DFT results

When rhombohedral Al4TeSeS2 (space group R3m, rhombohedral) is calculated with PBEsol+D3(BJ) (remark: doubtful: it includes the strain energy of another functional's geometry), the formation energy is -0.63 eV/atom. When tetragonal In2PBi (space group I-42d, tetragonal) is calculated with r2SCAN+SOC (remark: doubtful: it includes the strain energy of another functional's geometry), the formation energy is -0.18 eV/atom. When trigonal LaAgZnSb2 (space group P3m1, trigonal) is calculated with MS2 (remark: doubtful: it includes the strain energy of another functional's geometry), the formation energy is -0.52 eV/atom. We ran MACE-MPA-0 (machine-learned potential) on tetragonal CsRbCa2Bi2 (space group P4mm, tetragonal) and found that its formation energy is -0.71 eV/atom. When monoclinic W3Si2Ge4 (space group C2, monoclinic) is calculated with PBEsol, the formation energy is -0.07 eV/atom. We ran HSE06 on rhombohedral TiZr4 (space group R-3m, rhombohedral) and found that its formation energy is 0.23 eV/atom. When orthorhombic TiW (space group Pmm2, orthorhombic) is calculated with MS-PBEl (remark: doubtful: it includes the strain energy of another functional's geometry), the formation energy is 0.05 eV/atom. When tetragonal HfCo2Au (space group P4/mmm, tetragonal) is calculated with BLYP, the formation energy is -0.24 eV/atom. We ran r2SCAN on tetragonal AgZnGaAl2 (space group I4mm, tetragonal) and found that its formation energy is 0.11 eV/atom. When CaPdCuGa2 (space group I-4m2) is calculated with PET-OMat-S (machine-learned potential), the formation energy is -0.49 eV/atom. When tetragonal RhCu2Al (space group P4mm, tetragonal) is calculated with optB88-vdW, the formation energy is -0.38 eV/atom. We ran r2SCAN on tetragonal Rb2Na2STe (space group P4mm, tetragonal) and found that its formation energy is -1.23 eV/atom. We ran r2SCAN on cubic ZrSi5N8 (space group F-43m, cubic) and found that its formation energy is -1.04 eV/atom. When LiBiTe2 (space group R-3m) is calculated with PET-OMAD-S (machine-learned potential), the formation energy is -0.52 eV/atom. We ran HSE06 on monoclinic InGaS2Te (space group Cc, monoclinic) and found that its formation energy is -0.60 eV/atom. When orthorhombic Ca2Au3Ga (space group Pmm2, orthorhombic) is calculated with optB86b-vdW (remark: doubtful: it includes the strain energy of another functional's geometry), the formation energy is -0.73 eV/atom.